Calculated properties

Crystal & Case & Theory & Remark & Difference of the Ge 2p binding energy from that of gaseous GeH4 (the solid's counted from the valence band maximum of Ge, and the gas's from the vacuum level) [eV] \\
\hline
GeO$_{2}$/Ge(001) interface & mean line of the regular Ge atoms inside the Ge in a stack & PBEsol ΔSCF on HSE06 geometries & one small model of the interface & -7.22 \\